Calculated properties

Task: estimate the mBEEF result for the (0001) facet of Ca₂Pd₆Si (space group R3̄m, rhombohedral) (t_film = 10.1 Å) (remark: doubtful: it includes the strain energy of another functional's geometry).
Answer: surface energy per unit area 1.10 J m⁻²

Task: estimate the GGA-PBEsol result for the (010) surface of Au3Sn2Bi (space group P21/m) (8.4 Å film).
Answer: surface energy per unit area 0.57 J m⁻²

Q: What does HSE give for the (100) facet of Hf₂PdSi₂ (space group Immm, orthorhombic) (t_film = 5.7 Å) (remark: doubtful: it includes the strain energy of another functional's geometry)?
A: The surface energy per unit area is 2.29 J m⁻².

Q: What does DFT-LDA give for the (100) facet of Ti₂CuH₂ (space group I4/mmm, tetragonal) (t_film = 9.3 Å) (remark: doubtful: it includes the strain energy of another functional's geometry)?
A: The surface energy per unit area is 2.16 J m⁻².